Computed values

[DFT-r2SCAN] Fe₂ThSi₂ (space group I4/mmm, no. 139), spin-paired calculation: formation energy = -0.51 eV/atom
[B3LYP-D3(BJ) saddle energies with OrbMol vibrations in Eyring rates] HF/trifluoroacetic acid at 260 °C and 20000 Pa (remark: the pressure is the additive's, beside 1,000 Pa of HF): helper's share of the nitride's rate = 0.98, log10 of the nitride's etch rate in nm/min = -1.07, log10 of the selectivity for nitride = 4.41
[VASP (PBEsol with hybrid band edges)] Ge, doped with 10^19.75 cm⁻³ Ga, grown at 900 °C: log10 of the holes per cm³ = 19.75, log10 of the compensating charge per cm³ = 12.35, log10 of the solubility per cm³ = 20.67, supersaturation = -0.597 eV
[r2SCAN+rVV10] Pt₃CaO₄ (space group Pm3̄n, no. 223): density = 11.83 g/cm³, energy above competing phases = 29 meV/atom, cohesive energy = 5.27 eV/atom, states at Fermi level = 0.12 per eV per atom
[r2SCAN+rVV10] orthorhombic ZrCaO₃, (001) facet: surface energy = 1.50 J/m2
[DFT-r2SCAN] marcasite-type RuP₂, (010) facet: surface energy = 1.72 J/m2
[DFT-r2SCAN] Na3SbS4 (space group I-43m): density = 2.87 g/cm³, energy above competing phases = 5 meV/atom, cohesive energy = 3.13 eV/atom
[Quantum ESPRESSO (PBE)] 3.3 µm, 7 × 10¹⁵ cm⁻³ doped 4H-BN epilayer: breakdown voltage = 1740 V, field at which electrons ionise 10⁴ times per cm = 8.97 MV/cm, holes' ionisation threshold = 7.05 eV
[r2SCAN+rVV10] spinel In₅AgS₈: density = 4.90 g/cm³, energy above competing phases = -21 meV/atom, cohesive energy = 3.66 eV/atom; vs expt.: In5AgS8 (spinel, Fd-3m): density 4.85 g/cm³ (directly measured, not X-ray)
[DFT-PBEsol] GaAcGe (space group I4₁md, no. 109): density = 8.26 g/cm³, states at Fermi level = 0.31 per eV per atom
[VASP (PBE-D3)] N2 on NaF(001) at −1% strain: binding energy = 0.0794 eV
[DFT-r2SCAN] Cd₃Lu₂Gd (space group P4/mmm, no. 123): formation energy = -0.33 eV/atom